Formula & Space group & System & Method & Remark & Result \\
\hline
gaseous SiCl3(OH) & - & name: trichloro(hydroxy)silane & CCSD(T)//ωB97X-D3(BJ) & not checked against measurements & vertical ionization potential 11.93 eV; adiabatic IP 11.32 eV; adiabatic electron affinity 0.36 eV; vertical photodetachment energy of the anion 2.70 eV \\
regular network Hf-O bond near the interface of a-InGaZn4O7 with an a-HfO2 overlayer & - & 1.7 Å into the amorphous HfO2 from interface 2, total charge 0, reaction: Hf-O + H2 → Hf-H + H-O & HSE06 & one path at one site in one model; not checked against measurements & ΔE‡ (forward) 0.35 eV; energy of the transition state relative to the final state 0.63 eV; ΔE_rxn -0.28 eV \\
gaseous Hf(MeCp)2Me(OMe) & - & name: methoxo(methyl)bis(methylcyclopentadienyl)hafnium & PBE0-D3(BJ)//ωB97X-D3(BJ) & not checked against measurements; more diffuse functions might bind the anion more; the ion is at best metastable & adiabatic electron affinity -0.30 eV; vertical photodetachment energy of the anion 0.15 eV \\
adsorbed Hf(HBr)(NH) on Hf/N-terminated HfN(100) & - & - & rev-vdW-DF2 & the program warned about an electronic state; a pose with a barely broken bond is lower; some starts fell apart, so it may be short-lived & N-H bond length of the adsorbed species 1.02 Å \\
isolated system of one neutral iron atom and one neutral antimony atom & - & lowest electronic state found, relative to the separated-atom limit & scalar-relativistic Hartree-Fock & not checked against measurements & interatomic potential at 2.2 Å 1.545 eV \\
aqueous SiH(OH)2-GeH3 + OH⁻ reaction (Si–Ge cleavage, SiGe cluster model) & - & explicit solvation by 3 further H2O, 1 mol dm⁻³ etchant, by an associative mechanism & ωB97M-V/C-PCM//B3LYP-D4 & this method missed its lab check; the change with temperature is unreliable; ωB97M-V's barriers for Ge and SiGe are far above those from measured etch rates & log10 of the per-bond transition state theory rate in s⁻¹ at 80 °C in 1 M etchant 6.9 \\
gas-phase reaction Se(nPr)Cl → SeCl + nPr & - & - & CCSD(T)//PBE0-D3(BJ) & - & bond dissociation energy at 298 K (as an enthalpy) 261.9 kJ mol⁻¹ \\
substitutional N at the O site in amorphous InGaZnO4 quenched at 3 K/ps & - & where the host O had bonds of 1.82 Å to Ga, 1.91 Å to Zn and 2.07 Å to In & HSE06 (relaxed in HSE06) & a learned potential made the glass; not checked against measurements, and a related check on crystals missed; one site in one model & O vacancy filling energy relative to ½N2 (q = 0 empty, q = -1 filled, EF at the CBM, negative if exothermic) 0.28 eV; O vacancy filling energy relative to ½N2 (q = +2 empty, q = -1 filled, EF at the CBM, negative if exothermic) -1.42 eV \\
monoclinic ZrO2 & P21/c, #14 & zirconium-site antimony (SbZr), defect charge +1, conc. 1E20 cm-3, w/o free-carrier scattering, directional avg. & r2SCAN + T-matrix and Boltzmann transport & this method missed its lab check on dopants that give free carriers; the host's anharmonic force constants fit less well than usual & LTC at 300 K with the defect modelled solely by its mass difference ΔM 10.7 W m-1 K-1 \\
F-terminated Si(100)-(2×1) (one F per dimer atom) & - & etch step (*O)2(*SiF)SiF + HF(g) → (*O)2SiF2 + *SiHF (HF breaking the Si-Si dimer bond; O inserted in two of its back bonds), lateral cell size: 1.18 nm² & r2SCAN+rVV10 & not checked against measurements & reactant adsorption energy (negative if bound) -0.35 eV; product energy relative to the separated reactants -2.10 eV \\
amorphous In-Zn mixed oxide with a molar In-to-Zn ratio of 1:2 & - & Zn atom (bonded to 4 O; 2.65 Å from the defect) at interstitial H (charge -1; as H on metal; nearest metals Zn at 1.6 Å, In at 1.9 Å, Zn at 2.7 Å, Zn at 2.8 Å and Zn at 2.8 Å) & LAK on r2SCAN geometries & such values missed their lab check; a learned potential made the glass; the structure isn't a minimum in HSE06; usually not the lowest form at this charge & electric quadrupole interaction constant C_Q(⁶⁷Zn) 17.0 MHz \\
V_O in amorphous In-Ga-O (In:Ga = 1:5 at. ratio) & - & sample #8 (180 atoms), Fermi level at the CBM, relative to ½O2 & HSE06 & a learned potential made the glass; not checked against measurements & sum of the lowest formation energy and the long-range migration barrier, charge +2 4.17 eV \\
ferroelectric Pca2_1 HfO2(001) film sandwiched between Re(0001) electrodes under short-circuit conditions & - & 8 cation layers, hexagonal close-packed Re strained into lattice match with the film, sharp-interface monodomain model, P relative to Fm-3m fluorite & r2SCAN+rVV10 & the same calculation in HSE06 missed its lab check; the electrode is strained by up to 5.3% & n-type Schottky barrier with polarisation pointing away from the interface 1.57 eV; electron injection barrier at the electrode to which the polarization points 2.64 eV; Schottky barrier for holes ΦBp (P away from the contact) 3.47 eV; Schottky barrier for holes ΦBp (P toward the contact) 2.40 eV \\
elementary step N2H4* + * → NH2NH* + H* on Ru(10-11) & - & - & RPBE//rev-vdW-DF2 & not checked against measurements & reaction energy at infinite separation of the adsorbed species -0.71 eV \\
amorphous In-Zn mixed oxide with a molar In-to-Zn ratio of 1:3 & - & O atom (bonded to 2 In and 2 Zn; 3.65 Å from the defect) at interstitial H (charge -1; as a hydroxyl; nearest metals Zn at 2.6 Å, In at 2.7 Å, In at 2.8 Å, Zn at 2.9 Å and Zn at 2.9 Å) & LAK on r2SCAN geometries & such values missed their lab check; a learned potential made the glass; it may ionize in a larger cell; metals trap two of the electrons, and in HSE06 such forms are almost never as stable as charge +1 & ¹⁷O quadrupole coupling C_Q (eQV_zz/h) 3.68 MHz \\
homogeneous gas reaction in which TiI4 and SiH2Cl2 swap ligands to yield TiHI3 and SiHCl2I & - & - & ωB97X-D3(BJ) & - & length of the newly formed Ti–H bond in the first product 1.65 Å; MBO(Ti–H) for the new bond in the first product 0.97; first product's Hirshfeld charge on titanium 0.24 e; new Si–I bond length in the second product 2.40 Å; Si–I Mayer bond order in the second product (new bond) 1.21; Si Hirshfeld charge (product 2) 0.30 e \\